compound	space group	case	functional	remark	result	expt.
MgMn₆Sn₅Ge	P6mm, no. 183	-	PET-OMat-S (machine-learned potential)	-	modulus of rigidity (Hill average) 49.97 GPa; modulus of elasticity (Hill average) 124.8 GPa; frequency of the highest optical mode at Γ in the computed cell 258.5 cm^-1; mixing energy relative to MgMn₆Sn₆ and MgMn₆Ge₆ in the P6/mmm structure 33.59 meV/atom; Poisson's ratio (Voigt–Reuss–Hill average) 0.249; polycrystalline longitudinal sound velocity 4.438 km/s	-
Mo₃InSe₃	P6₃/m, no. 176	(0001) surface, 11.2 Å film	DFT (PBEsol)	-	work function φ 4.53 eV	-
YLuSi₂O₇	C2, no. 5	-	DFT (PBEsol)	-	lattice parameter along the a axis 6.798 Å; unit cell dimension b 8.884 Å; lattice constant c 4.732 Å	-
rock salt zirconium(IV) carbide	Fm3̄m, no. 225	(110) surface, 6.6 Å film	r2SCAN meta-GGA	-	work function φ 2.97 eV	ZrC (Fm-3m): work function = 3.8 eV
Sb₃GaSe₃STe₂	Cm, no. 8	-	r2SCAN+D3(BJ)	-	effective mass of electrons 0.24 mₑ	-
SnWS2TeSe	P3m1	-	PET-OMAD-S (machine-learned potential)	doubtful: it includes the strain energy of another functional's geometry	mixing energy relative to SnWS₂Se₂ and SnWS₂Te₂ in the P3m1 structure 42.26 meV/atom	-
ordered Sc₀.₇₅In₀.₂₅N	R3̄m, no. 166	(112̄0) surface, 4.9 Å film	optB88-vdW	doubtful: it includes the strain energy of another functional's geometry	surface energy per unit area 2.78 J/m²	-
ordered Hg₀.₂Zn₀.₈Se₀.₂S₀.₄Te₀.₄	R3m, no. 160	-	PET-OMAD-S (machine-learned potential)	doubtful: the cell and its end members may not have kept one structure	mixing energy relative to HgZn₄Se₃Te₂ and HgZn₄S₃Te₂ in the R3m structure 4.649 meV/atom	-